DFT results

Compound & Space group & System & Functional & Result \\
\hline
Ag2Rb2SeTe & P-6m2 & - & PBEsol & shear modulus (Hill average) 15.80 GPa; Young's modulus (Hill average) 40.13 GPa; elastic constant C11 75.00 GPa; elastic constant C12 37.39 GPa; elastic constant C13 11.83 GPa; elastic constant C33 29.58 GPa \\
Cu2InBTe3Se & P1 & - & PET-MAD-S 1.6 (machine-learned potential) & shear modulus (Hill average) 28.43 GPa; Young's modulus (Hill average) 73.55 GPa; highest zone-centre vibration of the computed cell 488.6 cm⁻¹; energy of mixing from Cu2InBSe4 and Cu2InBTe4 in the I-4 structure 11.91 meV/atom; Poisson's ratio (Hill average) 0.294; longitudinal speed of sound in a polycrystal 4.004 km/s \\
CdS2Se2Zn3 & Amm2 & - & PET-OMAD-S (machine-learned potential) & shear modulus (Hill average) 25.70 GPa; Young's modulus (Hill average) 68.02 GPa; Poisson's ratio (Hill average) 0.323; longitudinal speed of sound in a polycrystal 4.443 km/s; transverse speed of sound in a polycrystal 2.271 km/s; elastic Debye temperature 269.9 K \\
rock salt PSn & Fm-3m & - & PET-OMAD-S (machine-learned potential) & shear modulus (Hill average) 43.33 GPa; Young's modulus (Hill average) 109.7 GPa; elastic constant C11 175.2 GPa; elastic constant C12 29.45 GPa; elastic constant C44 30.16 GPa; Poisson's ratio (Hill average) 0.266 \\
SrAg2SiSTe3 & Cm & - & MACE-MPA-0 (machine-learned potential) & shear modulus (Hill average) 10.24 GPa; Young's modulus (Hill average) 27.76 GPa; Poisson's ratio (Hill average) 0.355; longitudinal speed of sound in a polycrystal 3.008 km/s; transverse speed of sound in a polycrystal 1.427 km/s; elastic Debye temperature 152.5 K \\
Ca3H2N4Sr & P1 & - & PET-OMat-S (machine-learned potential) & shear modulus (Hill average) 28.00 GPa; Young's modulus (Hill average) 70.71 GPa; highest zone-centre vibration of the computed cell 1253 cm⁻¹; energy of mixing from Sr2N2H and Ca2N2H in the C2/c structure 5.635 meV/atom; Poisson's ratio (Hill average) 0.263; longitudinal speed of sound in a polycrystal 5.572 km/s \\
MgPdPt6 & Fm-3m & - & EAM (force field) & shear modulus (Hill average) 60.04 GPa; Young's modulus (Hill average) 167.0 GPa; elastic constant C11 307.5 GPa; elastic constant C12 228.3 GPa; elastic constant C44 79.37 GPa; Poisson's ratio (Hill average) 0.391 \\
In3GaAl2Sb6 & Cm & - & MACE-MPA-0 (machine-learned potential) & shear modulus (Hill average) 20.67 GPa; Young's modulus (Hill average) 53.82 GPa; highest zone-centre vibration of the computed cell 288.0 cm⁻¹; energy of mixing from Ga2AlSb3 and In2AlSb3 in the Cm structure -1.591 meV/atom; Poisson's ratio (Hill average) 0.302; Vickers hardness (empirical estimate) 3.122 GPa \\
RhSr2Zn & Amm2 & - & PET-MAD-S 1.6 (machine-learned potential) & shear modulus (Hill average) 18.57 GPa; Young's modulus (Hill average) 46.84 GPa; Poisson's ratio (Hill average) 0.261; longitudinal speed of sound in a polycrystal 3.355 km/s; transverse speed of sound in a polycrystal 1.907 km/s; elastic Debye temperature 208.0 K \\
marcasite FeTe2 & Pnnm & at 1.5 GPa & PET-OMAD-S (machine-learned potential) & shear modulus (Hill average) 68.48 GPa; Young's modulus (Hill average) 170.0 GPa; Poisson's ratio (Hill average) 0.241; longitudinal speed of sound in a polycrystal 4.868 km/s; transverse speed of sound in a polycrystal 2.843 km/s; elastic Debye temperature 344.0 K \\
Br2GeI2In2 & C2/m & - & SevenNet-l3i5 (machine-learned potential) & shear modulus (Hill average) 3.99 GPa; Young's modulus (Hill average) 10.75 GPa; Poisson's ratio (Hill average) 0.349; longitudinal speed of sound in a polycrystal 1.941 km/s; transverse speed of sound in a polycrystal 0.935 km/s; elastic Debye temperature 93.70 K \\
LuO4W & Cmmm & - & r2SCAN & shear modulus (Hill average) 83.02 GPa; Young's modulus (Hill average) 219.7 GPa; Poisson's ratio (Hill average) 0.323; longitudinal speed of sound in a polycrystal 5.830 km/s; transverse speed of sound in a polycrystal 2.982 km/s; elastic Debye temperature 428.2 K \\